Computed values

Calculations on B3N5Sb2 (I-4m2, No. 119) with r2SCAN yield a density of 6.162 g/cm^3, a mean nearest-neighbor separation of 1.793 Å, a lattice parameter along the a axis of 2.794 Å, a length of lattice vector c of 23.89 Å and a mean distance d_avg of the 4 nearest atoms from the Sb site of 2.211 Å. With r2SCAN, we obtain for NiSi3V (Cmmm, No. 65) a density of 4.543 g/cm^3, a mean nearest-neighbor separation of 2.274 Å, a lattice parameter along the a axis of 3.802 Å, a cell length b of 20.20 Å, a length of lattice vector c of 3.691 Å and a mean distance d_avg of the 14 nearest atoms from the V site of 2.914 Å. With PBEsol, we obtain for Fe2Np (Fd-3m, No. 227) a density of 14.72 g/cm^3, a mean nearest-neighbor separation of 2.543 Å, a lattice parameter along the a axis of 6.803 Å and a mean distance d_avg of the 6 nearest atoms from the Fe site of 2.405 Å. Experimentally, it has a = 7.14 Å (C15 Laves (MgCu2 type)). With r2SCAN, we obtain for Mo6Ru7 (R-3m, No. 166) a density of 11.03 g/cm^3, a mean nearest-neighbor separation of 2.530 Å, a lattice parameter along the a axis of 5.040 Å, a length of lattice vector c of 26.34 Å and a Ru-site bond distance averaged over the first neighbor shell of 2.694 Å. Calculations on As2Ni2Zr (I4/mmm, No. 139) with r2SCAN yield a density of 7.942 g/cm^3, a mean nearest-neighbor separation of 2.444 Å, a lattice parameter along the a axis of 3.698 Å, a length of lattice vector c of 10.96 Å and a mean distance d_avg of the 5 nearest atoms from the As site of 2.392 Å. Calculations on CuBC4N4 (P-43m) (-2% biaxial strain in the (110) plane) with HSE06 yield a density of 1.864 g/cm^3, a mean nearest-neighbor separation of 1.275 Å, a smallest first-neighbour distance of carbon of 1.150 Å, a maximum first-shell C–neighbour separation r_max of 1.151 Å and a strain perpendicular to the (110) plane of 2.727 %. In the lab, unstrained CuBC4N4 (P-43m) shows a density of 1.849 g/cm³ (from X-ray cell). Calculations on Al2Mg2S6Zn (C2/m, No. 12) with r2SCAN yield a density of 3.064 g/cm^3, a mean nearest-neighbor separation of 2.415 Å, a lattice parameter along the a axis of 6.073 Å, a cell length b of 10.83 Å, a length of lattice vector c of 6.263 Å and a conventional-cell β of 108.6 degrees. Calculations on BiCl4Te2 (P-1, No. 2) with HSE06+D3 yield a density of 4.205 g/cm^3, a mean nearest-neighbor separation of 2.657 Å, a lattice parameter along the a axis of 7.207 Å, a cell length b of 7.412 Å, a length of lattice vector c of 9.234 Å and a Cl-site bond distance averaged over the first neighbor shell of 2.727 Å.